First-principles data

Calculations on AlAs<sub>3</sub>Te<sub>6</sub> (Cm, #8) with r²SCAN, on the structure from HSEsol, of the electrons alone, at long wavelengths yield a n<sub>r2SCAN</sub> of 4.727 and a birefringence Δn (r2SCAN) of 1.507.